{"formula": "Ba2 Nb1 O6 Ru1", "sg": "#123", "case": "point defect N(O) (next to 2 Nb), 16.7% N", "xc": "PBE", "remark": "doubtful", "density of states within about 0.4 eV of the Fermi energy [states/eV per atom]": 0.335, "cell spin magnetic moment [μB]": 1.943, "largest single-site spin moment (m_max) [μB]": 1.289}
{"formula": "SrAg2Sn2", "sg": "I4/mmm", "case": "(100) surface, 4.6 Å film", "xc": "SevenNet-0 (machine-learned potential)", "specific surface energy [J/m2]": 0.53}
{"formula": "(11-20) C1 Mo1 Ti1 surface", "sg": "#156", "case": "6.0 Å film", "xc": "r2SCAN+rVV10", "calculated VBM–CBM gap [eV]": 0.00}
{"formula": "Ge2N2O", "sg": "Cc", "case": "(010) surface, 5.4 Å film", "xc": "PBEsol", "average nearest-neighbor distance [Å]": 1.838, "slab thickness between the outermost nuclei [Å]": 2.999, "minimum interatomic distance [Å]": 1.799}
{"formula": "Al4 As1 P3", "sg": "#160", "case": "point defect V(Al)^{0} (site 1 of 4), 32-atom cell", "xc": "PBE", "remark": "doubtful: the moment doesn't fit the electron count, so bands are partly filled on this k-mesh", "cell spin magnetic moment [μB]": 1.222, "largest single-site spin moment (m_max) [μB]": 0.114}
{"formula": "Cs1 Ge2 I6 K1", "sg": "#160", "xc": "PBEsol", "calculated VBM–CBM gap [eV]": 0.56}
{"formula": "(11-20) C1 N1 Ti2 surface", "sg": "#166", "case": "7.5 Å film", "xc": "PBEsol", "vacuum work function [eV]": 3.69}
{"formula": "C1 Hf1 N2 Zr2", "sg": "#107", "xc": "PBE", "formation energy per atom [eV/atom]": -1.52}
{"formula": "(0001) corundum-type In2O3 surface", "case": "9.7 Å film", "xc": "PBE", "valence band maximum below the vacuum level [eV]": 6.64, "measured": "In2O3 (Ia-3): ionisation energy 8.15 eV"}
{"formula": "C2 Nb1 Sc1", "sg": "#166", "case": "point defect O(i)^{0}, 28-atom cell, from the pure elements", "xc": "r²SCAN", "formation energy [eV]": 0.21}
{"formula": "Ga1 Te4 V1", "sg": "#10", "case": "point defect Ga(Te)^{0} (next to 1 Ga and 2 V), 24-atom cell, from the pure elements", "xc": "PBE+D3(BJ)", "formation energy [eV]": 0.92}
{"formula": "TiTa", "sg": "Cmmm", "case": "(010) surface, 9.2 Å film", "xc": "PBEsol", "average nearest-neighbor distance [Å]": 2.701, "slab thickness between the outermost nuclei [Å]": 6.740, "minimum interatomic distance [Å]": 2.699}
{"formula": "(110) Al3 Cu1 Ir1 Ni1 surface", "sg": "#99", "case": "6.3 Å film", "xc": "PBE", "average nearest-neighbor distance [Å]": 2.521, "slab thickness between the outermost nuclei [Å]": 4.589, "minimum interatomic distance [Å]": 2.413}
{"formula": "In5P4Sb", "sg": "I-4m2", "xc": "PBEsol", "lowest zone-center optical phonon frequency (negative if imaginary) [1/cm]": 33.49}
{"formula": "Al1 Ga3 In2 Sb6", "sg": "#157", "xc": "r²SCAN", "remark": "doubtful", "Voigt–Reuss–Hill shear modulus [GPa]": 27.43, "E_VRH [GPa]": 69.13, "Poisson's ratio (Voigt–Reuss–Hill average)": 0.260, "empirical-model Hv [GPa]": 4.142, "isotropic aggregate VP [km/s]": 3.981, "polycrystalline transverse sound velocity [km/s]": 2.266}
{"formula": "Nb1 O8 Sc1 Ta1 Y1", "sg": "#3", "xc": "MS2", "calculated VBM–CBM gap [eV]": 4.04}